a single gas-phase pair of neutral Be and F atoms (lowest electronic state found, classical scattering by the repulsive part of the potential, by centre-of-mass energy) was studied in scalar-relativistic Hartree-Fock (remark: not checked against measurements), where its elastic momentum-transfer cross section Q_m at 100 eV equals 1.17 Å², its elastic momentum-transfer cross section Q_m at 300 eV equals 0.531 Å², its elastic momentum-transfer cross section Q_m at 1000 eV equals 0.177 Å² and its elastic momentum-transfer cross section Q_m at 3000 eV equals 0.0560 Å².
a single gas-phase pair of neutral He and Fe atoms (lowest electronic state found, classical scattering by the repulsive part of the potential, by centre-of-mass energy) was studied in scalar-relativistic CCSD(T) (remark: not checked against measurements), where its elastic momentum-transfer cross section Q_m at 100 eV equals 1.15 Å², its elastic momentum-transfer cross section Q_m at 300 eV equals 0.553 Å², its elastic momentum-transfer cross section Q_m at 1000 eV equals 0.221 Å² and its elastic momentum-transfer cross section Q_m at 3000 eV equals 0.0760 Å².
Within scalar-relativistic Hartree-Fock, an isolated pair of neutral H and Ga atoms (lowest electronic state found, classical scattering by the repulsive part of the potential, by centre-of-mass energy) (remark: not checked against measurements) is found to have an elastic momentum-transfer cross section Q_m at 100 eV of 0.809 Å², an elastic momentum-transfer cross section Q_m at 300 eV of 0.358 Å², an elastic momentum-transfer cross section Q_m at 1000 eV of 0.130 Å² and an elastic momentum-transfer cross section Q_m at 3000 eV of 0.0402 Å².
Within scalar-relativistic LDA, a single gas-phase pair of neutral Sr and Sb atoms (lowest electronic state found, classical scattering by the repulsive part of the potential, by centre-of-mass energy) (remark: not checked against measurements) is found to have an elastic momentum-transfer cross section Q_m at 100 eV of 5.48 Å², an elastic momentum-transfer cross section Q_m at 300 eV of 3.36 Å², an elastic momentum-transfer cross section Q_m at 1000 eV of 1.85 Å² and an elastic momentum-transfer cross section Q_m at 3000 eV of 0.974 Å².
a single gas-phase pair of neutral Na and K atoms (lowest electronic state found, classical scattering by the repulsive part of the potential, by centre-of-mass energy) was studied in scalar-relativistic Hartree-Fock (remark: not checked against measurements), where its elastic momentum-transfer cross section Q_m at 100 eV equals 2.99 Å², its elastic momentum-transfer cross section Q_m at 300 eV equals 1.50 Å², its elastic momentum-transfer cross section Q_m at 1000 eV equals 0.686 Å² and its elastic momentum-transfer cross section Q_m at 3000 eV equals 0.278 Å².
a single gas-phase pair of neutral Sr and Sn atoms (lowest electronic state found, classical scattering by the repulsive part of the potential, by centre-of-mass energy) was studied in scalar-relativistic LDA (remark: not checked against measurements), where its elastic momentum-transfer cross section Q_m at 100 eV equals 5.33 Å², its elastic momentum-transfer cross section Q_m at 300 eV equals 3.28 Å², its elastic momentum-transfer cross section Q_m at 1000 eV equals 1.82 Å² and its elastic momentum-transfer cross section Q_m at 3000 eV equals 0.962 Å².
Within scalar-relativistic ωB97M-V, a single gas-phase pair of neutral H and F atoms (lowest electronic state found, classical scattering by the repulsive part of the potential, by centre-of-mass energy) (remark: not checked against measurements) is found to have an elastic momentum-transfer cross section Q_m at 100 eV of 0.362 Å², an elastic momentum-transfer cross section Q_m at 300 eV of 0.156 Å² and an elastic momentum-transfer cross section Q_m at 1000 eV of 0.0423 Å².
a single gas-phase pair of neutral O and Si atoms (lowest electronic state found, classical scattering by the repulsive part of the potential, by centre-of-mass energy) was studied in scalar-relativistic r2SCAN (remark: not checked against measurements), where its elastic momentum-transfer cross section Q_m at 100 eV equals 2.03 Å², its elastic momentum-transfer cross section Q_m at 300 eV equals 1.06 Å², its elastic momentum-transfer cross section Q_m at 1000 eV equals 0.442 Å² and its elastic momentum-transfer cross section Q_m at 3000 eV equals 0.174 Å².
a single gas-phase pair of neutral I and Ba atoms (lowest electronic state found, classical scattering by the repulsive part of the potential, by centre-of-mass energy) was studied in scalar-relativistic PBE0 (remark: not checked against measurements), where its elastic momentum-transfer cross section Q_m at 100 eV equals 6.78 Å², its elastic momentum-transfer cross section Q_m at 300 eV equals 4.09 Å², its elastic momentum-transfer cross section Q_m at 1000 eV equals 2.20 Å² and its elastic momentum-transfer cross section Q_m at 3000 eV equals 1.15 Å².
Within scalar-relativistic PBE0, a single gas-phase pair of neutral Mn and As atoms (lowest electronic state found, classical scattering by the repulsive part of the potential, by centre-of-mass energy) (remark: not checked against measurements) is found to have an elastic momentum-transfer cross section Q_m at 100 eV of 3.73 Å², an elastic momentum-transfer cross section Q_m at 300 eV of 2.30 Å², an elastic momentum-transfer cross section Q_m at 1000 eV of 1.19 Å² and an elastic momentum-transfer cross section Q_m at 3000 eV of 0.597 Å².
Within scalar-relativistic LDA, a single gas-phase pair of neutral Cu and Pb atoms (lowest electronic state found, classical scattering by the repulsive part of the potential, by centre-of-mass energy) (remark: not checked against measurements) is found to have an elastic momentum-transfer cross section Q_m at 100 eV of 4.68 Å², an elastic momentum-transfer cross section Q_m at 300 eV of 3.06 Å², an elastic momentum-transfer cross section Q_m at 1000 eV of 1.72 Å² and an elastic momentum-transfer cross section Q_m at 3000 eV of 0.957 Å².
Within scalar-relativistic ωB97M-V, a single gas-phase pair of neutral Ti and Re atoms (lowest electronic state found, classical scattering by the repulsive part of the potential, by centre-of-mass energy) (remark: not checked against measurements) is found to have an elastic momentum-transfer cross section Q_m at 100 eV of 3.89 Å², an elastic momentum-transfer cross section Q_m at 300 eV of 2.58 Å², an elastic momentum-transfer cross section Q_m at 1000 eV of 1.50 Å² and an elastic momentum-transfer cross section Q_m at 3000 eV of 0.805 Å².
Within scalar-relativistic MP2, a single gas-phase pair of neutral H and Se atoms (lowest electronic state found, classical scattering by the repulsive part of the potential, by centre-of-mass energy) (remark: not checked against measurements) is found to have an elastic momentum-transfer cross section Q_m at 100 eV of 0.907 Å², an elastic momentum-transfer cross section Q_m at 300 eV of 0.393 Å², an elastic momentum-transfer cross section Q_m at 1000 eV of 0.138 Å² and an elastic momentum-transfer cross section Q_m at 3000 eV of 0.0438 Å².
Within scalar-relativistic ωB97M-V, a single gas-phase pair of neutral Ga and Se atoms (lowest electronic state found, classical scattering by the repulsive part of the potential, by centre-of-mass energy) (remark: not checked against measurements) is found to have an elastic momentum-transfer cross section Q_m at 100 eV of 3.79 Å², an elastic momentum-transfer cross section Q_m at 300 eV of 2.39 Å², an elastic momentum-transfer cross section Q_m at 1000 eV of 1.35 Å² and an elastic momentum-transfer cross section Q_m at 3000 eV of 0.694 Å².
Within scalar-relativistic ωB97M-V, a single gas-phase pair of neutral Li and Be atoms (lowest electronic state found, classical scattering by the repulsive part of the potential, by centre-of-mass energy) (remark: not checked against measurements) is found to have an elastic momentum-transfer cross section Q_m at 100 eV of 0.693 Å², an elastic momentum-transfer cross section Q_m at 300 eV of 0.269 Å² and an elastic momentum-transfer cross section Q_m at 1000 eV of 0.0690 Å².
a single gas-phase pair of neutral P and Hg atoms (lowest electronic state found, classical scattering by the repulsive part of the potential, by centre-of-mass energy) was studied in scalar-relativistic r2SCAN (remark: not checked against measurements), where its elastic momentum-transfer cross section Q_m at 100 eV equals 4.16 Å², its elastic momentum-transfer cross section Q_m at 300 eV equals 2.61 Å², its elastic momentum-transfer cross section Q_m at 1000 eV equals 1.40 Å² and its elastic momentum-transfer cross section Q_m at 3000 eV equals 0.707 Å².